| formula | symmetry | case | method | DOS within ~0.2 eV of EF [states/eV per atom] |
|---|---|---|---|---|
| SnAu2InAg | P3m1, no. 156 | at 2 GPa | DFT-LDA | 0.347 |